TM run on NaLuRuH6 in F-43m, cubic finished: calculated E_g^dir = 2.806 eV
vdW-DF2 run on Cs2MgH4 in I4/mmm finished: calculated E_g^dir = 3.344 eV